{"compound": "antiparallel bilayer of GaS sliding from AbbA BaaB to AbbA CbbC stacking", "system": "stacking order: bottom → top, anions: uppercase", "method": "rev-vdW-DF2", "remark": "not checked against measurements", "peak interlayer shear stress (out of AbbA CbbC stacking) [MPa]": 295}
{"compound": "bilayer of GaSe-type GaInS2 (S-Ga-In-S from the bottom) on HfSe2 sliding from AbC AbbA to AbC BccB stacking", "system": "stacking sequence read from the bottom up, capital letters denote anions, lattice-matched by strain", "method": "LDA", "remark": "not checked against measurements", "peak interlayer shear stress (out of AbC AbbA stacking) [MPa]": 582}
{"compound": "antiparallel bilayer of CdI2-type ZnBr2 on SnS2 sliding from AbC AcB to AbC BaC stacking", "system": "stacking sequence read from the bottom up, capital letters denote anions, lattice-matched by strain", "method": "LDA", "remark": "not checked against measurements", "peak interlayer shear stress (AbC AcB start) [MPa]": 307}
{"compound": "parallel two-layer stack of CdCl₂ on HfSe₂ during interlayer slip from the AbC AbC state to the AbC BcA state", "system": "stacking sequence read from the bottom up, capital letters denote anions, lattice-matched by strain", "method": "LDA", "remark": "not checked against measurements", "maximum interlayer shear stress for sliding out of AbC AbC stacking [MPa]": 332}